Ag<sub>5</sub>Cu<sub>2</sub>Pd<sub>5</sub> [C2/m, no. 12] by r²SCAN -> colour CIELAB (L*) 80, colour CIELAB (a*) 1, colour CIELAB (b*) 5, colour CIELAB (C*) 5
As<sub>4</sub>GaLa<sub>2</sub>Pd<sub>3</sub> [P-4m2, no. 115] by r²SCAN -> colour CIELAB (L*) 76, colour CIELAB (a*) -2, colour CIELAB (b*) 2, colour CIELAB (C*) 3